Simulation summary

| Compound | Method | Remark | n-type barrier height [eV] | p-type barrier height [eV] |
|---|---|---|---|---|
| CrSi on InP(001) | r2SCAN with HSE06 band edges | this method failed a lab check: a barrier's change between two contacts on one III–V crystal; this method failed a lab check: a barrier's change between two nitrides or other such compounds on Si or Ge | 0.309 | 1.03 |
| PtSn2(110) [Fm-3m] contact on GaN(110) [F-43m] | r2SCAN+rVV10 with HSE06 band edges | this method failed a lab check: a barrier's change between two metals on one substrate | 0.471 | 2.53 |
| NiB(010) [Cmcm] contact on ZrO2(110) [Pca21] | r2SCAN+rVV10 with HSE06 band edges | this method failed a lab check: a barrier's change between two metals on one substrate | 2.40 | 3.10 |
| Cmcm TiSi2(010) on P4/nmm AgLaOS(001) | r2SCAN+rVV10 with HSE06 band edges | this method failed a lab check: a barrier's change between two metals on one substrate | -0.0625 | 2.46 |
| Ta2GaC(0001) [P63/mmc] contact on La2Si2O7(011) [P21/c] | r2SCAN+rVV10 with HSE06 band edges | this method failed a lab check: a barrier's change between two metals on one substrate | 2.03 | 4.92 |
| TiRu(100) [Pm-3m] contact on Bi2Al4O9(010) [Pbam] | r2SCAN+rVV10 with HSE06 band edges | this method failed a lab check: a barrier's change between two metals on one substrate | 0.677 | 3.18 |
| NbSe2(0001) [P63/mmc] contact on LuNiSb(110) [F-43m] | r2SCAN+rVV10 with HSE06 band edges | this method failed a lab check: a barrier's change between two metals on one substrate | 0.279 | 0.0652 |
| MoO2(100) [P42/mnm] contact on MgTa2O6(101) [P42/mnm] | r2SCAN+rVV10 with HSE06 band edges | this method failed a lab check: a barrier's change between two metals on one substrate | 1.67 | 2.77 |
| PrHg(110) [Pm-3m] contact on BAs(110) [F-43m] | r2SCAN+rVV10 with HSE06 band edges | this method failed a lab check: a barrier's change between two metals on one substrate; 4f levels left out | 1.39 | 0.364 |
| Pm-3n Mo3Ga(111) on P21/m V2O5(001) | r2SCAN+rVV10 with HSE06 band edges | this method failed a lab check: a barrier's change between two metals on one substrate | 0.282 | 2.55 |
| InAs(001) contacted by Na | r2SCAN with HSE06 band edges | this method failed a lab check: a barrier's change between two contacts on one III–V crystal; this method failed a lab check: a barrier's change between two nitrides or other such compounds on Si or Ge | -0.882 | 1.13 |
| Ho(10-10) [P63/mmc] contact on PtP2(100) [Pa-3] | r2SCAN+rVV10 with HSE06 band edges | this method failed a lab check: a barrier's change between two metals on one substrate; 4f levels left out | 0.961 | 0.796 |